DFT results

- Ca1 N3 Sn1 Y1 [P3m1]: r²SCAN atomic volume 13.7 Å3/atom
- Ba1 H8 Ru1 [I422]: r²SCAN atomic volume 10.4 Å3/atom